First-principles data

## initially bare α-Al2O3(1-102), after adsorbing 6.6 HBr per nm², removal of one surface atom as H2O(g), 1.22 nm² cell
HSE06//r²SCAN+rVV10 results
remark: not checked against measurements; a rebuilt layer, which a real surface needn't reach; an upper bound
energy cost of removal at the easiest site found, with any ligands abstracted from the surface: 2.27 eV

## reaction Mo((CH3)3CN)2(N(CH3)2)2* → Mo(CH3C(CH2)(CH3)N)((CH3)3CN)(N(CH3)2)2* + H* on Si-terminated tetragonal MoSi2(112) precovered with 3.6 I per nm², 1.65 nm² cell
harmonic transition-state theory on rev-vdW-DF2 results
remark: this method missed its lab check on clean surfaces' barriers; the barrier may be too high, as the path starts above the reactants' lowest state; any barrier to entering the layer is left out; may be too fast, as any rise to the separated fragments isn't counted
common logarithm of the reaction probability per surface collision from the gas phase at 300 °C, layer blocking not included: -5.3

## ferroelectric orthorhombic hafnium oxide, Sc_Hf–Si_Hf center, charge -1, C1 symmetry, local vibrational mode: the 2nd highest of 2, mainly a stretch of O-Si
r2SCAN results
remark: its lab check passed, but had no case like this; the structure may be metastable in r2SCAN; may lie within the host's longitudinal optical band
ν_harm: 829 cm⁻¹
harmonic wavenumber for ²⁸Si → ³⁰Si isotopic substitution at the Si atom of the defect: 826 cm⁻¹
harmonic wavenumber after ¹⁶O → ¹⁸O isotopic substitution of one oxygen atom 1.67 Å from the defect's silicon: 802 cm⁻¹

## gas-phase oxidative addition Mo(EtCp)2 + H2O → MoH(EtCp)2(OH)
PBE0-D3(BJ)//ωB97X-D3(BJ) results
remark: the same calculation in ωB97M-V missed its lab check on activation energies
TS enthalpy relative to isolated reactants (triplet surface, T = 298 K): 137.6 kJ mol⁻¹

## amorphous indium gallium zinc oxide with an atomic ratio of In:Ga:Zn = 3:2:1, O atom (neighbours Zn at 2.09 Å (which has 3 O), In at 2.11 Å (5 O), In at 2.11 Å (5 O), In at 2.33 Å (6 O); 2.56 Å from the defect) at interstitial H (charge -1; as H on metal; nearest metals Zn at 1.6 Å, In at 1.9 Å, In at 2.8 Å, Ga at 3.1 Å and In at 3.4 Å)
r2SCAN results
remark: not checked against measurements; a learned potential made the glass; usually not the lowest form at this charge; includes a lasting rearrangement of the glass; without the cell's charged background, about 0.2 eV higher per unit of positive charge; with the core hole its sign may differ
O 1s binding energy shift in the initial-state approximation, relative to the O mean in the pristine film: 0.37 eV
O 1s BE shift (initial state only, same atom, defective minus pristine): 1.18 eV

## otherwise clean Ge(111)-2×2 with adatoms, reaction Cl* + H* → HCl(g) (recombinative desorption) at an adatom and the nearest rest atom (Ge-Cl and Sn-H), 1.66 nm² cell
transition-state theory on RPBE//r²SCAN+rVV10 results
remark: r2SCAN+rVV10 missed its lab check on barriers
log10 of the rate constant in s⁻¹ at 300 °C: 5.2
log10 of the rate constant in s⁻¹ at 400 °C: 6.4
log10 of the rate constant in s⁻¹ at 500 °C: 7.3

## atomic I adsorbed on Al-terminated Al3Ti(110) precovered with 5.7 Al(CH3) per nm², 1.4 nm² cell
rev-vdW-DF2 results
remark: the layer has a lower arrangement that the search missed; the search may have missed a lower arrangement of the layer
shortest I-Al distance (adsorbate I, surface Al): 2.75 Å

## bixbyite indium oxide, Mg_In–N_O center, charge +1, spin 1/2, on the In site with 6 O at a mean 2.19 Å, about C1 symmetry, nucleus: O with 4 In at 2.14 to 2.24 Å, 2.72 Å from the atom with the most spin
HSE06 results
¹⁷O HFC principal value Aii (lowest in magnitude): -9.12 MHz
principal component of A(¹⁷O) with the second-largest magnitude: -9.67 MHz
largest-magnitude principal value of the ¹⁷O hyperfine tensor: -28.1 MHz
A_iso^core(¹⁷O): 4.77 MHz